[r2SCAN+rVV10] Mg2SBr2 (space group R-3m, no. 166): m*_DOS (electrons) = 1.8 mₑ, 300 K effective density of conduction-band states NC = 5.9e+19 cm^-3, splitting between the lowest and second-lowest conduction bands = 1.27 eV, hole effective mass = 2.1 mₑ, m*_DOS,h = 4.9 mₑ, effective DOS Nv (T = 300 K) = 2.7e+20 cm^-3
[HSE06 hybrid DFT] SnNiAc2O6 (space group P2_1/c, no. 14): theoretical minimum direct band gap = 4.34 eV, theoretical SOC-corrected band gap = 4.34 eV
[r2SCAN meta-GGA] PtRh3Y2Ge4 (space group P-4m2, no. 115): imaginary dielectric function ε2 (interband only) at 0.5 eV = 76, imaginary dielectric function ε2 (interband only) at 0.75 eV = 55, imaginary dielectric function ε2 (interband only) at 1 eV = 42, imaginary dielectric function ε2 (interband only) at 1.25 eV = 28, imaginary dielectric function ε2 (interband only) at 1.5 eV = 20, imaginary dielectric function ε2 (interband only) at 2 eV = 13
[r2SCAN meta-GGA] InPd5Mg4 (space group P4/mmm, no. 123): imaginary dielectric function ε2 (interband only) at 0.5 eV = 42, imaginary dielectric function ε2 (interband only) at 0.75 eV = 23, imaginary dielectric function ε2 (interband only) at 1 eV = 9.5, imaginary dielectric function ε2 (interband only) at 1.25 eV = 5.5, imaginary dielectric function ε2 (interband only) at 1.5 eV = 4.2, imaginary dielectric function ε2 (interband only) at 2 eV = 5.9